crystal & space group & system & functional & E$_{surf}$ [J/m^2] \\
\hline
tetragonal Tm₂CoIn₈ & P4/mmm, #123 & (113) slab, NSP calculation & GGA-PBEsol & 0.9 \\